Calculated properties

C at an interstitial site in NTa (P-62m, #189) (another low site, C takes a site of N and pushes that atom out, C next to 5 Ta, host N displaced off the lattice sites, 0.02 Å from the nearest ideal N site, displaced host atom 3.9 Å away) was studied in r2SCAN+rVV10 on rescaled r2SCAN geometries (remark: not checked against measurements; the lowest interstitial has a host atom off its site, which may take a high barrier to reach), where its energy relative to r2SCAN's most stable site (C next to 5 Ta, host N displaced off the lattice sites), without zero-point energy equals 0.04 eV.

An O atom (bonded to 1 In and 2 Ga; 3.76 Å from the defect) at an O vacancy (charge 0; the missing O was bonded to 2 In and 1 Ga; nearest metals Ga at 1.6 Å, In at 1.7 Å, In at 2.7 Å, In at 2.9 Å and Ga at 3.4 Å) in amorphous indium gallium oxide with an atomic In:Ga ratio of 1:2 was studied in HSE06 on r2SCAN geometries (remark: such values missed their lab check; a learned potential made the glass), where its ¹⁷O C_Q equals 5.50 MHz.

A C atom (bonded to 3 H and Si) of intact adsorbed SiMe(OMe)3 on bare Cu(111) (coverage 1.14 per nm²) was studied in RPBE ΔSCF on r2SCAN+rVV10 geometries (remark: not checked against measurements; the hole is probably overscreened in this small cell), where its core-level C 1s binding-energy shift (relative to C bonded to 3 H and Si in gaseous SiMe(OMe)3, after adding the adsorbate-free surface's work function) equals -0.17 eV.

Within rev-vdW-DF2//r2SCAN+rVV10, the etch step *OH + *OH → *O + H2O(g) (H2O forming from OH and a neighbouring OH; once the site has reacted with 2 HBr) on bare (1-102) surface of α-Al2O3 (1.22 nm² cell) (remark: not checked against measurements; the initial surface may have a lower form) is found to have an energy of reaction to form the isolated products of 2.78 eV and a ΔE to the adsorbed products, before desorption of 1.33 eV.

Zr substituting for one Si atom at a depth of 5.0 Å in Ni/Si-terminated NiSi(010) (axes b < a < c) was studied in r2SCAN+rVV10 on rescaled rev-vdW-DF2 geometries (remark: the same calculation in rev-vdW-DF2 missed its lab check on pure metals), where its Zr-for-Si substitution energy vs. solid zirconium and silicon equals 0.98 eV.

Within HSEsol, a substitutional Ca impurity at the Ga site next to a substitutional Zr impurity at the Ga site in beta-Ga2O3 (in its lowest form at each charge) (remark: not checked against measurements) is found to have a V_rel (q = 0) of 20.4 Å³, a strain derivative of the formation energy in charge state 0 under tensile biaxial strain in the (001) plane of -346 meV/% and a strain derivative of the defect formation energy under uniaxial tension along [100], charge state 0 of -75 meV/%.

Within G0W0@ωB97X-D3(BJ)//ωB97X-D3(BJ), gaseous SnH(vinyl) (name: hydrido(vinyl)tin) (remark: not checked against measurements) is found to have a binding energy of the occupied level numbered 8 from the HOMO, degenerate sets counted once of 24.1 eV.

Within r2SCAN on HSE06 geometries, a substitutional B impurity at the In site next to H at an interstitial site in zinc-blende InP (F-43m, #216) (charge 0, spin 1/2, about C3v symmetry, nucleus: In with 4 P at 2.55 to 2.56 Å, 6.29 Å from the atom with the most spin, mean of 3 alike) (remark: this charge is never the stable one) is found to have a ∫(ρ↑ − ρ↓) dV over the atom's Voronoi cell of 0.006 electrons.

A free-standing 0.63 nm diameter [100] nanowire of Os2Al3 (I4/mmm) (7 atoms per repeat, as Al4Os3) was studied in PBEsol on rescaled r2SCAN geometries (remark: this method missed its lab check on elements' work functions), where its workfunction ϕ equals 4.11 eV.

Re migration by the interstitial mechanism in W2C (P-31m) was studied in DFT (r2SCAN) (remark: not checked against measurements), where its activation energy for migration within the (001) plane equals 0.54 eV, its 3D migration barrier equals 1.58 eV and its transition-state solution energy of Re, highest saddle, vs. elemental bulk Re equals 6.73 eV.

A loss peak (mostly the antisymmetric N-H stretch of weakly hydrogen-bonded NH2 bonded to Hf) in the infrared difference spectrum (after less before, reacting groups only, field normal to the surface, 20 cm-1 line width) of the step N-H* + N-Hf(NH2)3* → (N)2Hf(NH2)2* + NH3 (earlier: HfCl4 binds at N-H and loses Cl as HCl, then NH3 replaces the grafted group's Cl with NH2, releasing HCl (three times)) on AlN(10-10) surface with each top-layer Al capped by one NH2 and each top-layer N by one H (0.9 nm² cell) was studied in r2SCAN+rVV10 (remark: the product may have lower forms), where its harmonic wavenumber equals 3537 1/cm.

Within r2SCAN-D4//rev-vdW-DF2, solid Lu(phen)(acac)3 (molecular crystal, space group P21/c, 4 formula units per primitive cell, hypothetical packing copied from the Er analogue) (remark: the same calculation in rev-vdW-DF2 missed its lab check on differences between like compounds) is found to have a sublimation energy excluding zero-point and thermal contributions of 182.0 kJ mol⁻¹, an approximate solid-to-gas enthalpy change at 298 K (static energy change − 2RT) of 177.1 kJ mol⁻¹ and a dispersion component (D4) of the static energy of sublimation of 103.9 kJ mol⁻¹.

a shorted SrRuO3(001)/PbTiO3(001)/SrRuO3(001) MFM stack (tetragonal P4mm ferroelectric, RuO2 electrode termination) (17 cation planes thick, ending in PbO, cubic perovskite SrRuO3 strained to fit the film, abrupt single-domain model, with La in place of all the outermost cations at its top interface, polarized away from the top interface) was studied in PBEsol on r2SCAN+rVV10 geometries (remark: not checked against measurements; sensitive to spin; carriers spilled into the film in r2SCAN+rVV10, so barriers and fields reflect a pinned band edge, not the interface; a band edge is near the Fermi level in r2SCAN+rVV10, so carriers may spill into the film in the reference capacitor), where its Φ_n(top interface) − Φ_n(stoichiometric top interface) equals -0.54 eV.

Pb adatom on free-standing single-layer 1H-MoS2 containing three empty S columns about one ring (where it lands) was studied in r2SCAN+rVV10 (remark: this method missed its lab check), where its distance from the sheet's mid-plane equals 2.50 Å.

the reaction CHCHCHCC* → CHCHCH* + C2* on Al/Cu-terminated η2-CuAl(001) (axes b < c < a) was studied in rev-vdW-DF2 (remark: the surface itself rearranges), where its d(C–C) at the saddle point for the bond being cleaved equals 2.28 Å, its rigid-slab imaginary frequency at the first-order saddle point, given as a positive number equals 320 1/cm, its net Bader charge of the adsorbate at the transition state equals -3.55 e and its ZPE difference between transition state and initial state equals -0.06 eV.

Within RPBE//r2SCAN+rVV10, the reaction Cl* + H* → HCl(g) (recombinative desorption) at two bonded surface atoms (In-Cl and Sb-H) on otherwise clean InSb(110) surface (1.80 nm² cell) (remark: not checked against measurements) is found to have a reaction energy ΔE_r to the isolated products of 0.51 eV, a ΔE_rxn (adsorbed products, before desorption) of 0.45 eV and a desorption energy of the gaseous product of 0.06 eV.

an extra Mn atom in hydrogenated amorphous silicon carbonitride (SiCN:H) with 39% H (charge +3, Fermi level at mid-gap, mean over cells' lowest sites) was studied in DFT (r2SCAN) (remark: not checked against measurements; the glass is a bond-switching model; charge or spin leaves the guest in some cells; the glass settled further in some cells), where its solution energy with bulk manganese as the reference state equals 6.01 eV and its formation energy with μ_Mn set to the energy of an isolated Mn atom equals 2.78 eV.

The band of the Ge-H stretch of GeH bonded to three Si (one mode per cell) at the reacting site before the step O-H* + MoO2Cl2 → O-MoO2Cl* + HCl on Si0.5Ge0.5(100) with OH on the Si atom and H on the Ge atom of every dimer, alternating sides along the row (1.2 nm² cell) was studied in r2SCAN+rVV10 (remark: not checked against measurements; one random arrangement of the alloy), where its IR intensity per cell with the field normal to the surface equals 42 km/mol.

An In atom (bonded to 5 O; 3.99 Å from the defect) at an O vacancy (charge 0; the missing O was bonded to 4 In; nearest metals In at 1.7 Å, In at 2.2 Å, In at 2.3 Å, In at 2.6 Å and In at 3.8 Å) in In2O3 with an amorphous structure was studied in LAK on r2SCAN geometries (remark: such values missed their lab check, which had only other elements; a learned potential made the glass; it may ionize in a larger cell; includes a lasting rearrangement of the glass), where its ¹¹⁵In NQCC (C_Q) equals -174 MHz.

the reaction Rh(hfac)(a) + O(a) → Rh(CF3C(O)CC(CF3)O)(a) + OH(a) on Rh(100) (hfac: hexafluoroacetylacetonate) was studied in rev-vdW-DF2 (remark: this method puts whole depositions too far uphill; a bond is so stretched that an adsorbate may be little more than its pieces; a ligand is bound by another atom than usual), where its reaction energy with each species adsorbed separately equals -0.17 eV.

Within rev-vdW-DF2, subsurface interstitial Cl under the Al/Co-terminated CoAl(110) surface (1.5 Cl atoms/nm², most stable site 2.15 to 4.3 Å deep) (remark: magnetic, but relaxed without spin) is found to have a largest atomic displacement in the host lattice of 1.13 Å and a host strain energy E_strain of 3.87 eV.

The reaction B2H6(g) → BH3* + BH3(g) (dissociative adsorption) at the two atoms of one dimer (bare Ge and bare Ge) on otherwise H-terminated Ge(001)-2×1 with +1.5% in-plane strain (2.64 nm² cell) was studied in RPBE//r2SCAN+rVV10 (remark: r2SCAN+rVV10 missed its lab check on barriers; a lower path may exist; no saddle was found), where its E_a from the adsorbed state equals 1.20 eV and its ΔE‡_overall, largest rise from any state to a subsequent one, desorption step included equals 1.34 eV.

The reaction Ti-O + NH3 → Ti-NH2 + H-O of one molecule with one Ti-O bond in amorphous-phase TiSi2O6 (at one 1.79 Å bond picked as typical, with the attacked Ti bonded to 5 O, and the leaving O to 2 Ti at an angle of 120° to the bond) was studied in rev-vdW-DF2 on r2SCAN+rVV10 geometries (remark: barely checked against measurements; a learned potential made the glass; probably about 0.2 eV too low, to judge by coupled cluster on molecules; the search is unsure in glasses with a metal; the attacked bond doesn't fully break; a higher saddle may lie on the way), where its transition-state energy relative to the gas-phase molecule and pristine glass equals 1.22 eV.

A substitutional Pb impurity at the Hf site in baddeleyite-type HfO2 (charge -1, spin 1/2, about C1 symmetry, nucleus: O with 2 Hf at 1.99 to 2.08 Å and 1 Pb at 2.16 Å, 2.16 Å from the atom with the most spin) was studied in r2SCAN on HSE06 geometries (remark: this charge is never the stable one), where its ¹⁷O NQCC equals -1.83 MHz and its ∫(ρ↑ − ρ↓) dV over the atom's Voronoi cell equals 0.099 electrons.

Within r2SCAN+rVV10, Hf(NEtMe)4 adsorbed on Si(111), with one Cl on each top Si atom (coverage 0.65 per nm², intact) (remark: not checked against measurements; the gap nearly closes, so it's sensitive to the cell and method) is found to have a binding energy to the surface (negative if bound) of -0.67 eV.

the gas-phase insertion Si(CH3)3(N(CH3)2) + GeH2 → CH3GeH2Si(CH3)2N(CH3)CH3 was studied in r2SCAN-D4//ωB97X-D3(BJ) (remark: the same calculation in ωB97M-V missed its lab check on activation energies), where its enthalpy of activation at 298 K (singlet pathway, from separated reactants) equals 24.4 kJ mol⁻¹.

BP:Te (F-43m, [Te] = 2.7×10²¹ cm⁻³, 6.25% of the P sublattice) (periodic array of neutral dopants, at the undoped r2SCAN lattice, no spin-orbit coupling) was studied in LAK on r2SCAN geometries (remark: not checked against measurements), where its ratio of doped to pristine band group velocity at the Fermi level, with supercell folding corrected for equals 1, its spectral weight of the unfolded band at the Fermi surface equals 98 %, its Te-projected weight of the band at E_F equals 8.7 % and its contribution of the replaced host atom to the band at the Fermi surface before doping equals 4.0 %.

Within r2SCAN+rVV10//rev-vdW-DF2, the formation of Mo(PF3)* and NH* from Mo(NH)(PF3)* on the Mo/N-terminated (001) facet of β-phase Mo2N (remark: this method puts whole depositions too far uphill) is found to have a reaction energy with each species adsorbed separately of 0.60 eV.

Within HISS + one-dimensional multiphonon theory with HSE06 coupling, a substitutional N impurity at the O site in anatase O2Ti (net spin 1 μB at charge +2 and 0 μB at charge +1, in a metastable form at charge +2) (remark: one charge is never the lowest (negative U); the host also self-traps holes; such values missed their lab check badly, and real capture can be far faster) is found to have a hole capture cross section by direct multiphonon emission at 300 K for the defect in charge state +1 of 1.2e-20 cm².

A free-standing 2.94 nm thick (110) film of MoSi2 (I4/mmm) (13 atomic layers, with 5.6 N atoms/nm² adsorbed in an ordered layer on the top face, 300 K, current along [1-1-1]) was studied in PBEsol on rescaled r2SCAN geometries (remark: not checked against measurements), where its ballistic conductance normalised to width equals 7.37 G₀/nm, its specific ballistic conductance G_b/A equals 0.194 ×10¹⁵ S/m², its specific ballistic conductance (G/A) divided by its bulk value equals 1.25, its conductivity ratio σ/σ_bulk assuming equal, constant relaxation times equals 0.857 and its ballistic conductance relative to the clean film along the same crystal direction equals 0.815.

the aqueous cleavage of the Ge-O bond of Ge(GeH3)(OH)2-OGeH3 (a cluster model of germanium's native oxide) by HF with H3O⁺ (3 further explicit waters, etchant at 1 mol/L, its parts already together, an alternative to the lowest path found, associative path) was studied in ωB97M-V/SMD//B3LYP-D4 (remark: this method missed its lab check), where its effective activation Gibbs energy at 25 °C (maximum rise above the lowest preceding minimum, reactants included) equals 23.5 kJ mol⁻¹.

a PtSSe/ZrS2 van der Waals bilayer sliding from AbC AbC to AbC BcA stacking, upper PtSSe layer with S facing ZrS2, Se facing vacuum and Pt in between (sites lettered from the bottom, anions in capitals, strained to a common lattice) was studied in HSE06-D3(BJ) on r2SCAN+rVV10 geometries (remark: not checked against measurements), where its change in the vacuum-to-vacuum electric potential difference, top minus bottom equals 90.5 mV and its switchable 2D sheet polarization (half the size of the change in dipole per area normal to the plane) equals 0.401 pC/m.